{"formula": "low-cristobalite SiO₂(101) (single-silanol coverage: 4.9 nm⁻²)", "case": "band of the torsion of SeH bonded to Hf (one mode per cell) at the reacting site after the step O-HfCl3* + H2Se → O-HfCl2(SeH)* + HCl (earlier: HfCl4 binds at O-H and loses Cl as HCl), A_cell = 1.6 nm²", "xc": "r²SCAN+rVV10", "remark": "such values missed their lab check in r2SCAN+rVV10; the product may have lower forms; less sure, as it couples to atoms that were held", "ω_harm [cm⁻¹]": 311}
{"formula": "zircon-type ZrSiO₄", "case": "Al–H complex (Al_Si–Hᵢ), q = 0", "xc": "r²SCAN", "O Bader charge (one atom, 0.9 Å from the defect center) [e]": -1.44, "O Bader charge (one atom, 1.9 Å from the defect center) [e]": -1.43, "O Bader charge (one atom, 2.1 Å from the defect center) [e]": -1.43, "net Bader charge of one oxygen atom located 2.6 Å from the center of the defect, for the lower-valued of 2 kinds of site there [e]": -1.50, "Bader charge of one O atom 2.6 Å from the defect center (higher value of the 2 types at that distance) [e]": -1.43, "O Bader charge (one atom, 2.7 Å from the defect center) [e]": -1.49}
{"formula": "an O vacancy near the interface of amorphous SiO2 on amorphous InGaZnO4 (model 2)", "case": "0.5 Å into the amorphous InGaZnO4 from interface 2, total charge 0, reaction: the O vacancy + H2 → 2 H on its cations", "xc": "r²SCAN+rVV10", "remark": "one path at one site in one model; not checked against measurements", "barrier for the forward reaction [eV]": 1.18, "reverse energy barrier [eV]": 2.16, "reaction energy ΔEr (EFS − EIS) [eV]": -0.98}
{"formula": "theta-Al2O3", "sg": "C2/m", "case": "F on O's site next to a vacancy of O, charge 0, spin 1/2, on the O site with 3 Al at a mean 1.83 Å and the O site with 3 Al at a mean 1.79 Å, about C1 symmetry, nucleus: Al with 3 O at 1.78 to 1.84 Å and 1 Al at 2.46 Å, 2.46 Å from the atom with the most spin", "xc": "r²SCAN on HSE06 geometries", "remark": "the isotropic part lacks core polarization", "a_iso(²⁷Al) [MHz]": 261, "axial part b of the aluminum-27 hyperfine interaction (A∥ = A_iso + 2b) [MHz]": 20.1}
{"formula": "TS2 of the aqueous GeH(OH)₂-SiH₃ + H2O reaction assisted by NH₃ (Ge–Si cleavage, cluster model of SiGe)", "case": "3 further explicit waters, etchant at 1 mol/L, associative path; at this point: Ge-Si breaks", "xc": "B3LYP-D4/C-PCM", "Ge–Si distance to the leaving group [Å]": 3.364, "abs(ν_imag) [cm⁻¹]": 96}
{"formula": "cadmium telluride (CdTe)", "case": "Sb-for-Te substitution (SbTe), atoms exchanged with reservoirs of the pure elements", "xc": "r²SCAN+rVV10 with HSE06 band edges", "remark": "not checked against measurements", "defect formation enthalpy with the Fermi energy at midgap [eV]": 1.56, "most stable charge state with the Fermi level at midgap [e]": -1}
{"formula": "O vacancy with added NH near the interface of nitrided SiO2 on the polar faces of 4H-SiC", "case": "0.9 Å into nitrided a-SiO₂ from interface 1 (Si-face 4H-SiC(0001)/SiO₂)", "xc": "r²SCAN", "remark": "one site in one model; one charge is only metastable; the passivant doesn't stay bonded at the defect; includes a wider rearrangement of the stack; the same calculation in HSE06 missed its lab check", "0/-1 trap level above the valence band edge of 4H-SiC [eV]": 3.13, "0/-2 trap level above the valence band edge of 4H-SiC [eV]": 2.61}
{"formula": "gaseous Rh(GeH2Cl)Cl2", "xc": "PW6B95-D3(BJ)//ωB97X-D3(BJ)", "energy of the singlet state with respect to the triplet state [kJ/mol]": 2.3}
{"formula": "the gas-phase dissociative ionization e⁻ + Co(CO)(NO)(CNMe) → Co(CO)(CNMe)⁺ + NO + 2 e⁻", "case": "CNMe: methyl isocyanide", "xc": "CCSD(T)//ωB97X-D3(BJ)", "remark": "not checked against measurements; a large triples correction", "Eth (thermochemical, 0 K) [eV]": 7.83}
{"formula": "oxygen vacancy in amorphous In–Si–Zn–O (In:Si:Zn = 3:1:2)", "case": "EF = E_CBM, μ = ½E(O₂)", "xc": "HSE06", "remark": "a learned potential made the glass; not checked against measurements; some of its traps are shallow in r2SCAN, and may ionise in a larger cell", "formation energy spread (1σ) over sites at charge 0 [eV]": 0.72}
{"formula": "wurtzite ZnO", "sg": "P63mc", "case": "Rh on Zn's site, charge 0, spin 3/2, about C3v symmetry, nucleus: O with 4 Zn at 1.96 to 1.98 Å, 5.01 Å from the atom with the most spin, mean of 6 alike", "xc": "r²SCAN on HSE06 geometries", "remark": "the sign means little, as η is near 1", "CQ(¹⁷O) [MHz]": 0.17}
{"formula": "T-phase (P4mm) BaTiO₃ (001) layer between two grounded Al (001) contacts", "case": "16 cation planes thick, ending in TiO2 below and BaO above, fcc Al strained to fit the film, started as one domain, polarized toward the top interface, polarity named as it started", "xc": "r²SCAN+rVV10", "remark": "not checked against measurements; the film split into two opposed domains, so its polarization and field are only means; an electrode reconstructed; carriers spilled into the film in r2SCAN+rVV10, so barriers and fields reflect a pinned band edge, not the interface; rough, as the potential in the film isn't linear", "out-of-plane electric field in the film (negative when opposite to the polarization) [MV/cm]": -1.3}